Calculated properties

Crystal & Theory & Al-Cl distance in the transition state (breaking bond) [Å] & Magnitude of the transition state's imaginary frequency (rigid slab) [cm-1] & Net Bader charge on the adsorbate in the transition state [e] & Zero-point correction to the forward barrier [eV] \\
\hline
dissociation of adsorbed AlHCl into adsorbed AlH and an adsorbed Cl atom on Al-terminated γ-TiAl(110) & rev-vdW-DF2 & 3.40 & 51 & -0.98 & -0.03 \\
Al(CH$_{3}$)ClI* → Al(CH$_{3}$)I* + Cl* on Al/Sc-terminated Al$_{3}$Sc(111) & rev-vdW-DF2 & 3.25 & 37 & -0.97 & -0.01 \\